DFT results

| Compound | Case | Functional | Remark | Isotropic ¹⁹³Ir hyperfine coupling a [MHz] |
|---|---|---|---|---|
| corundum (Al2O3) | Ir at an interstitial site, charge 0, spin 1/2, about C1 symmetry, nucleus: Ir with 5 O at 2.01 to 2.48 Å and 1 Al at 2.18 Å, part of the defect and with the most spin | PBEsol on HSE06 geometries | transition-metal guests' couplings missed their lab check; this charge is never the stable one; much of the isotropic part may be the PAW potential's error; the PAW potential made test molecules' isotropic parts too large; the orbital term is left out, and may be large; the isotropic part lacks core polarization | -125 |